Calculations on SrZrO3 perovskite (2 Bi_Sr + 1 Sr vacancy per 8 f.u.) (lowest arrangement found, stress-free, space group Pm, pseudocubic axes a ≤ b ≤ c) with LDA (remark: not checked against measurements; includes local shifts around the defects) yield a mean Zr polar displacement along the a axis of 0.000 Å, an average polar displacement of Zr along b of 0.023 Å and a polar displacement parallel to c averaged over zirconium sites of 0.050 Å.

Calculations on Al-site Ce (CeAl) in yttrium aluminum nitride YAl3N4 (Cm, #8) (an ordered alloy, on the 2a site with 4 N neighbours at a mean 1.96 Å) with DD-RSH-CAM yield a minimum Ce–N interatomic distance in charge state +1 of 2.16 Å, a cerium displacement from the lattice site in the +1 charge state of 0.07 Å, a minimum Ce–N interatomic distance in charge state 0 of 2.30 Å, a cerium displacement from the lattice site in the 0 charge state of 0.06 Å, a minimum Ce–N interatomic distance in charge state -3 of 2.30 Å and a cerium displacement from the lattice site in the -3 charge state of 0.17 Å.

Calculations on a C atom (bonded to O and Co, and to O of the surface) of intact adsorbed CoCp(CO)2 on clean m-HfO2(-111) (coverage 0.76 per nm²) with r²SCAN on r²SCAN+rVV10 geometries (remark: less sure, as electrons probably drifted into a level that the hole pulls down) yield a Q_Bader of C (final state, incl. core-hole charge) of 0.36 e and an adsorbate's uptake of Bader electrons in response to core ionisation (overstates the charge transfer) of 0.70.

Calculations on oxygen interstitial in low-density a-InGaZnO4 with a density of 4.75 g cm⁻³ (at a site where it rests at charge 0 as a peroxide ion, with O bonded to Zn at 1.96 Å, Ga at 2.13 Å, and O bonded to Zn at 2.02 Å, In at 2.16 Å) with HSE06 (remark: a learned potential made the glass; not checked against measurements, and a related check on crystals missed; a single hole may be bound too weakly; one site in one model; a lower form of another sort isn't counted) yield a double acceptor level (−/2−) below Ec of 1.60 eV and a double acceptor level (−/2−) above Ev of 1.11 eV.

Calculations on the reaction 31 NiCp(NO)(g) + 6 Si2Cl6(g) + 67/2 H2(g) → Ni31Si12(s) + 31 CpH(g) + 31 NO(g) + 36 HCl(g) with CCSD(T) with measured sublimation enthalpies and rev-vdW-DF2's formation energy of the solid yield a ΔHr at 298 K of 29.09 eV.

Calculations on the band of the bend of OH bonded to three Al (the higher in wavenumber of 2 such; 4 modes per cell) at the reacting site before the step O-H* + HfCl4 → O-HfCl3* + HCl on hydroxylated α-Al2O3(1-102), with 4.1 terminal OH and 4.1 bridging OH per nm² (1.2 nm² cell) with rev-vdW-DF2 (remark: such values missed their lab check in r2SCAN+rVV10) yield an intensity-weighted band center in the harmonic approximation of 1237 cm-1.

Calculations on Ru_Al substitution at the Σ3 (111)[1-10] STGB in CsCl-type NiAl (7.04 solute atoms per nm²) with LAK + Landauer transport (remark: the same calculation in r2SCAN missed its lab check on pure metals' clean boundaries; may not be converged) yield a solute contribution to the specific grain boundary resistance of -0.073 fΩ m², an area-specific resistance of 0.645 fΩ m², a mean electron reflectance of 41.0 % and a ballistic Landauer conductance per unit area of 0.6359 ×10¹⁵ S/m².

Calculations on an O atom (bonded to 3 Ga; 2.89 Å from the defect) at an O vacancy holding one H (charge -1; as H on metal; the missing O was bonded to 3 Ga; nearest metals Ga at 1.6 Å, In at 2.2 Å, Ga at 2.3 Å, Ga at 2.9 Å and Ga at 3.4 Å) in amorphous indium gallium oxide with an atomic In:Ga ratio of 1:2 with HSE06 on r²SCAN geometries (remark: such values missed their lab check; a learned potential made the glass; metals trap two of the electrons, and in HSE06 such forms are almost never as stable as charge +1) yield an oxygen-17 quadrupolar coupling C_Q of 5.42 MHz.

With PBE0-D3(BJ)//ωB97X-D3(BJ), we obtain for the reactant complex of the gas-phase oxidative addition Ir(hfac)(CO) + HCl → IrH(hfac)Cl(CO) (singlet; hfac: hexafluoroacetylacetonate) (remark: not checked against measurements) a ΔH(298 K) relative to separated reactants of -114.1 kJ mol⁻¹.

With rev-vdW-DF2, we obtain for the band of the bend of OH bonded to Si (mixed with the bend of CH bonded to two C and Hf; one mode per cell) at the reacting site after the step O-Hf(C5H5)2Cl* + H2O → O-Hf(C5H5)2(OH)* + HCl (earlier: HfCp2Cl2 binds at O-H and loses Cl as HCl) on α-cristobalite SiO2(101) with 4.9 single silanols per nm² (1.6 nm² cell) (remark: not checked against measurements; the product may have lower forms) an infrared intensity per cell for polarization perpendicular to the surface of 42 km/mol.

With DD-PBE0 on HSE06 geometries, we obtain for the B–Mg complex (BGa–MgGa) in hexagonal gallium nitride (charge 0, spin 1/2, about C1 symmetry, nucleus: B with 3 N at 1.48 to 1.55 Å, part of the defect, 2.79 Å from the atom with the most spin) a ¹¹B Fermi contact term A_iso of -0.48 MHz, a b(¹¹B) (A∥ = a + 2b) of 0.61 MHz, a ¹¹B quadrupolar coupling constant CQ of 3.58 MHz and a Voronoi spin population of the atom of -0.001 electrons.

Calculations on a C atom (in CO; bonded to O, and to 3 Ni of the surface) of the adsorbed product of the step CoCp(CO)2 → Co(C5H5)(CO)* + CO* on uncovered (111) face of nickel (coverage 1.20 per nm²) with r²SCAN on r²SCAN+rVV10 geometries (remark: the product may have lower forms) yield an initial-state Bader charge of C (no core hole) of 0.67 e, a Q_Bader of C (final state, incl. core-hole charge) of -0.02 e and an adsorbate's uptake of Bader electrons in response to core ionisation (overstates the charge transfer) of 1.15.

With LAK on r²SCAN geometries, we obtain for an O atom (bonded to 2 In and 1 Ga; 2.94 Å from the defect) at an O vacancy holding one H (charge +1; as H on metal; the missing O was bonded to 3 In and 1 Ga; nearest metals In at 2.1 Å, In at 2.1 Å, Ga at 2.4 Å, In at 2.6 Å and In at 3.6 Å) in amorphous indium gallium oxide with an atomic In:Ga ratio of 3:1 (remark: such values missed their lab check; a learned potential made the glass) an oxygen-17 quadrupolar coupling C_Q of 4.06 MHz.

Calculations on an ordered monolayer of the phosphonic acid C11H25O4P (R-PO(OH)2 → RPO3H* + H*, R = 11-hydroxyundecyl, H* on a surface anion) on pristine (110) surface of rutile TiO2 (2.61 molecules per nm², 1 per cell) with rev-vdW-DF2 (remark: this kind of calculation missed its lab check; sensitive to the slab's thickness; such tilts were far too large) yield an angle between the chain axis and the surface normal of 62 degrees.

With r²SCAN+rVV10, we obtain for the reaction Ge-O + CH3OH → Ge-OCH3 + H-O of one molecule with one Ge-O bond in amorphous phase of GeO2 (at one 1.74 Å bond picked as typical, with the attacked Ge bonded to 4 O, and the leaving O to 2 Ge at an angle of 126° to the bond) (remark: a learned potential made the glass; the highest of 2 saddles) a zero-point energy correction to the transition-state energy relative to the free gas and the empty glass of -0.03 eV.

With RPBE//rev-vdW-DF2, we obtain for the step CH3OH* → CH3* + OH* on the (111) surface of rhodium precovered with 1.9 (Cp) per nm² (1.57 nm² cell) (remark: not checked against measurements) a reaction energy for separately adsorbed reactants and products of 0.16 eV.

Calculations on Zn atom migration along the coincidence-matched Rh(111)/TiN(111) heterointerface with N-terminated TiN (matched at 16:13 surface cells, rotated by 13.9°, TiN strained by -0.4% and -0.4%) with r2SCAN (remark: this method missed its lab check; an idealized interface) yield an E_segr vs the solute in its ground-state site in bulk Rh (<0 = bound) of -0.37 eV.

With HSE06 on r²SCAN+rVV10 geometries, we obtain for wurtzite AlN with Zn on 16.7% of the cation sites and Zr on 16.7% of the cation sites ((0001) film at +1% biaxial strain, one quasi-random Al32Zn8Zr8N48 cell, uniform polarization reversal through the layered hexagonal structure) a calculated E_gap (at the transition state) of 1.78 eV.

Calculations on a single interstitial Sr atom in a-HfO2 (charge +2, mean over cells' lowest sites) with r2SCAN (remark: this method missed its lab check; a learned potential made the glass) yield a dNN of Sr of 2.39 Å.

With RPBE//r²SCAN+rVV10, we obtain for the etch step *RuO + *F → RuOF(g) (the Ru is an adatom, and takes F from the terrace) on Ru(10-10) with 1.1 F per nm² on its terrace (0.92 nm² cell) (remark: not checked against measurements; its electronic state is in doubt; r2SCAN+rVV10's magnetism here may be an artefact; the open-shell product is less sure; the product is barely a minimum) a desorption energy of the gaseous reaction product of 4.25 eV.

With RPBE, we obtain for a single Ti adatom on the Cu(110) surface (remark: the same calculation in r2SCAN+rVV10 missed its lab check on barriers; the adatom is metastable, as it's lower once it enters or rearranges the surface) an adatom–surface atom exchange barrier, Eex of 0.183 eV.

With HSE06 ΔSCF on r²SCAN+rVV10 geometries, we obtain for a surface As atom (bonded to 3 Ga, and to B of the adsorbate; 0.3 Å below the adsorbate-free surface's top heavy atom) beside intact adsorbed BCl3 on clean (110)-oriented GaAs surface (coverage 0.74 per nm²) (remark: its lab check passed, but had no case like this) an As 3d5/2 chemical shift referenced to the substrate's own As 3d5/2 line of 0.50 eV.

Calculations on gaseous BH2(NiPr2) (name: (diisopropylamino)borane) with PBE0-D3(BJ)//ωB97X-D3(BJ) yield a VIE of 8.94 eV.

Calculations on polar orthorhombic (Pca21) HfO2 with Sr on 3.12% of the cation sites, compensating vacancies on 1.56% of the O sites and uncompensated vacancies on 3.12% of the O sites (stress-free, one quasi-random Hf31SrO61 cell, uniform polarization reversal with the polar and spacer layers swapping roles) with PBEsol (remark: the same calculation in r2SCAN+rVV10 missed its lab check; real films switch at far lower fields) yield a homogeneous-switching coercive field from the path's steepest slope, forward of 14.5 MV/cm and a theoretical intrinsic coercivity from the steepest slope of the polarization-reversal path, backward of 10.3 MV/cm.

Calculations on Ga-site Ba (BaGa) in gallium aluminum phosphide Ga3AlP4 (P-43m, #215) (an ordered alloy) with HSE06 (remark: not checked against measurements) yield a zero-phonon line energy E_ZPL for capture of an electron by the defect with charge 0 of 1.32 eV, a lattice relaxation energy for electron capture by the 0 charge state of 0.28 eV, an average phonon energy for electron capture in charge state 0 of 22 meV, a classical energy barrier to non-radiative electron capture by the defect in charge state 0 of 1.00 eV, an emission peak energy for radiative electron capture in charge state 0 of 1.05 eV and an emission bandwidth at 300 K for electron capture by a center of charge 0 of 0.29 eV.

With ωB97M-V/C-PCM//B3LYP-D4, we obtain for the aqueous cleavage of the Si-Si bond of Si(OH)3-SiH2CH3 (a cluster model of carbon-doped silicon) by F⁻ (3 further explicit waters, etchant at 1 mol/L, associative path) (remark: this method missed its lab check) a maximum Gibbs energy rise from the reactants or any minimum to a later transition state at 25 °C of 64.6 kJ mol⁻¹ and a decadic logarithm of the Eyring–Polanyi rate per bond in s⁻¹ at 25 °C with etchant at 1 mol dm⁻³ of 1.5.

Calculations on the band of the O-H stretch of hydrogen-bonded OH bonded to Si (one mode per cell) at the reacting site after the step O-H* + SiMe3(NMe2) → O-SiMe3* + HNMe2 on (0001)-oriented β-Si3N4 with 6.0 OH and 6.0 NH surface species per nm² (1.5 nm² cell) with PBEsol (remark: such values missed their lab check in r2SCAN+rVV10; the product may have lower forms) yield a harmonic vibrational frequency of 3182 cm-1.

Calculations on Al-site Na (NaAl) in Al2AsSb (P-4m2, #115) (an ordered alloy, with the pure elements as reservoirs) with HSE06 (remark: not checked against measurements) yield a defect formation energy E^f for a mid-gap Fermi level of 2.04 eV, a lowest-formation-energy charge state at midgap of -1 e, a ΔEf(q = 0) with the Fermi energy at the VBM of 2.44 eV, a ΔEf(q = -1) with the Fermi energy at the VBM of 2.71 eV and a ΔEf(q = -2) with the Fermi energy at the VBM of 3.57 eV.

With r²SCAN+rVV10, we obtain for a gain peak (mostly the C-H stretch of CH3 bonded to N) in the infrared difference spectrum (after less before, reacting groups only, field normal to the surface, 20 cm-1 line width) of the step SiMe3(NMe2) → SiMe3* + NMe2* on InP(110), clean surface (1.5 nm² cell) (remark: not checked against measurements; the product may have lower forms) an integrated absorption intensity A gained per cell, as for one IR line of equal height of 17 km/mol.

Calculations on a C atom (in C9H21O3Ti; bonded to H, O and 2 C; C-O 1.44 Å, C-C 1.51 to 1.52 Å; one of 2 alike) of the adsorbed product of the step Ti(OiPr)4 → Ti(OiPr)3* + OiPr* on bare wurtzite ZnO(10-10) (coverage 0.75 per nm²) with r²SCAN ΔSCF on r²SCAN+rVV10 geometries (remark: not checked against measurements; the product may have lower forms) yield a core-level C 1s binding-energy shift (relative to C bonded to H, O and 2 C in gaseous Ti(OiPr)4) of -0.33 eV, an initial-state part of the C 1s shift (relative to C bonded to H, O and 2 C in gaseous Ti(OiPr)4) of 0.86 eV and a final-state (screening) part of the C 1s shift (relative to C bonded to H, O and 2 C in gaseous Ti(OiPr)4) of -1.19 eV.

With r2SCAN, we obtain for a Zn atom (bonded to 4 O; 2.74 Å from the defect) at interstitial H (charge -1; as H on metal; nearest metals Zn at 1.6 Å, Zn at 2.4 Å, Zn at 2.4 Å, Zn at 2.7 Å and Zn at 3.2 Å) in amorphous In-Zn oxide (In:Zn = 1:3) (remark: not checked against measurements; a learned potential made the glass; usually not the lowest form at this charge; includes a lasting rearrangement of the glass; without the cell's charged background, about 0.2 eV higher per unit of positive charge; with the core hole its sign may differ) an initial-state contribution to the Zn 1s binding energy shift from the average over Zn atoms in the defect-free film of 0.24 eV and an initial-state Zn 1s core-level binding energy shift relative to the same atom in the defect-free structure of -0.02 eV.

Calculations on an H atom (of a hydroxyl; nearest O at 1.002 and 1.57 Å; its O has Ga at 1.83 Å (which has 4 O), Zn at 1.98 Å (4 O)) at an O vacancy holding two H (charge +2; as one H on metal and a hydroxyl; the missing O was bonded to 2 Ga and 1 Zn; nearest metals Ga at 1.9 Å, Ga at 1.9 Å, Ga at 2.9 Å, Zn at 3.0 Å and Zn at 3.3 Å) in amorphous gallium zinc oxide with an atomic Ga:Zn ratio of 1:2 with HSE06 on r²SCAN geometries (remark: such values missed their lab check, which had only other elements; a learned potential made the glass) yield a quadrupolar coupling C_Q(²H) of 0.186 MHz and an EFG asymmetry parameter η of 0.10.